palladium (Pd) (space group Fm-3m), (001) face, 15.5 Å film / PBE / density of states within about 0.2 eV of the Fermi level 2.161 states/eV per atom
S3 Se2 Zn5 (space group Cm) / PBE / lattice constant a 13.04 Å / lattice constant b 3.933 Å / lattice constant c 9.637 Å / β of the conventional cell 119.5 °
Pb5 Se3 Te2(100) (space group C2/m), 6.4 Å film / vdW-DF (remark: doubtful: it includes the strain energy of another functional's geometry) / surface energy 0.46 J/m2
Al4 Ga1 P5(100) (space group I-4m2), 5.8 Å film / PBE / ionization potential 5.57 eV